Computed values

Q: What does one-shot HSE06 on r²SCAN+rVV10 orbitals and geometries give for a slab model of the antipolar orthorhombic Pbca ZrO2 (100) surface (free-standing, 7 cation layers) (indices in the a, b, c = 10.1, 5.3, 5.1 Å setting, adsorbate-free) (remark: not checked against measurements; the k-mesh can miss a band edge)?
A: The electron affinity from the bulk band edge for the surface with the higher vacuum level is 2.98 eV and the bulk-based EA of the surface with the lower E_vac is 2.88 eV.

Q: What does HSE06 on r²SCAN+rVV10 geometries give for an M-phase (P21/c) HfO2 (010) film with 6 layers of metal ions and vacuum on both sides (H2O coverage of 3 per 26 Å² on each side) (remark: not checked against measurements; some molecules are loosely bound and turn easily; sensitive to the arrangement of H; the k-mesh can miss a band edge)?
A: The χ (bulk CBM, two-surface average) is 0.80 eV.

Q: What does r²SCAN+rVV10 give for a free-standing (100) film of 6 cation layers cut from monoclinic (P21/c) Hf0.5Zr0.5O2 (Hf and Zr in alternate planes, with 2 NH3 taken up on each face per 27 Å² cell) (remark: not checked against measurements; the lowest empty level may be a vacuum state; sensitive to the arrangement of H; the k-mesh can miss a band edge)?
A: The electron affinity χ (two-surface average) is 0.45 eV and the calculated electronic band gap (counting any surface states) is 4.07 eV.